compound & space group & case & functional & remark & result \\
\hline
MgCoAs & Pnma & (110) surface, 8.4 Å film & r2SCAN meta-GGA & doubtful & avg. NN distance r$_{NN}$ 2.417 Å; extent of the slab's atomic coordinates along the surface normal 8.376 Å; minimum atomic pair distance r$_{min}$ 2.218 Å \\
Zr$_{3}$Mn$_{2}$Au & P4/mmm & - & DFT (PBEsol) & - & density of electronic states g(E) within roughly 0.2 eV on either side of the Fermi level 0.839 states/eV per atom; Voigt–Reuss–Hill shear modulus 25.61 GPa; VRH Young's modulus 72.83 GPa; elastic stiffness constant C$_{11}$ 262.1 GPa; elastic stiffness constant C$_{12}$ 80.77 GPa; elastic stiffness constant C$_{13}$ 125.4 GPa \\
LaTiSnO$_{6}$ & I$\bar{4}$ & - & DFT-LDA & - & ΔE$_{f}$ -2.6 eV atom⁻¹ \\
ZrFeCo$_{4}$ & F$\bar{4}$3m & - & PBEsol+DMFT & - & highest long-lived on-site d-electron moment in the paramagnetic (PM) phase 2.634 μB; maximum equal-time d-shell moment 2.817 μB \\
Hf2Zr2SSe7 & P3m1 & neutral Se vacancy (site 5 of 7), 48-atom cell, from the pure elements & SevenNet-0+D3(BJ) (machine-learned potential) & - & formation energy E$_{f}$ 3.1 eV \\
La$_{3}$HfBi$_{5}$ & P6$_{3}$/mcm & substitutional tantalum impurity at the hafnium site, 1 in every 4 substituted & OFR2 & doubtful: it includes the strain energy of another functional's geometry & substitution energy E$_{sub}$ 1.4 eV \\
Ti2Sn2S5Se3 & Cm & P substituting for S (site 3 of 4), 1 in 10 & r2SCAN meta-GGA & - & lattice parameter along the a axis 12.59 Å; lattice parameter b 7.520 Å; lattice parameter c 7.056 Å; ⟨d$_{NN}$⟩ (dopant site, 3-fold coordination) 2.558 Å; ΔV/V (per-atom volumes) 0.187 % \\
V$_{6}$PdSb & Pm$\bar{3}$ & - & PBEsol+DMFT & - & highest long-lived on-site d-electron moment in the paramagnetic (PM) phase 0.436 μB; maximum equal-time d-shell moment 1.952 μB \\